First-principles data

Task: estimate the r2SCAN+rVV10 result for the etch step (*Si)SiF3 + HCl(g) → *SiH + SiClF3(g) (HCl breaking the last Si-Si back bond; once the site has reacted with 2 HF) on Si(110), with one H on each top Si atom (1.25 nm² cell).
Answer: outward dipole moment of the cell at the TS relative to the unreacted surface -0.20 e Å, Hirshfeld (stockholder) charge of the reacting chlorine atom in the activated complex 0.02 e and Hirshfeld (stockholder) charge of the reacting hydrogen atom in the activated complex 0.00 e

Q: What does r2SCAN+rVV10 give for the etch step *Al + *NH2 + HF(g) → *Al-F + NH3(g) (HF turning NH2 into NH3; once the site has reacted with 1 HF) on AlN(10-10) surface with one terminal Al-F bond per top-layer Al and one terminal N-H bond per top-layer N (simulation cell of 0.93 nm²)?
A: The change in perpendicular dipole moment per cell from the starting surface to the end of the step (positive towards the vacuum, any evolved gas removed) is -0.39 e Å.

Task: estimate the r2SCAN+rVV10 result for the reaction O-AlMe(OiPr)* + OH → O-AlMe(OCMe2)* + H2O (hydrogen abstraction by a radical; following O-H* + AlMe2(OiPr) → O-AlMe(OiPr)* + CH4; the grafted Al is bonded to one O and one OH of the surface) on α-cristobalite SiO2(101) with 4.9 single silanols per nm² (1.63 nm² cell).
Answer: post-step minus pre-step surface dipole moment per cell (outward positive, any released gas excluded) -0.06 e Å

Q: What does r2SCAN+rVV10 give for the reaction SiH3* → SiH2* + H* (decomposition of an adsorbed fragment; the group's H moves to a surface Ga atom that is two bonds from its site, and its Si atom bonds to a surface P atom that is three or more bonds from its site) at two bonded surface atoms (Ga-SiH3 and P-H) on otherwise pristine GaP(110) surface (in-plane supercell area of 1.25 nm²)?
A: The outward dipole moment of the cell at the transition state relative to the unreacted surface is 0.11 e Å and the change in the supercell dipole normal to the surface (positive outward), products adsorbed vs. before the step is 0.14 e Å.

Q: What does r2SCAN+rVV10 give for the etch step (*Ge)GeH3 + *Ge-H → *Ge + *Ge + GeH4(g) (GeH4 leaving, with a neighbour's H; once the site has reacted with 2 H2) on H-Ge(100) surface (2×1, 1 H on each dimer atom) (simulation cell of 1.28 nm²)?
A: The outward dipole moment of the cell at the TS relative to the unreacted surface is 0.16 e Å and the Hirshfeld (stockholder) charge of the reacting hydrogen atom in the activated complex is -0.08 e.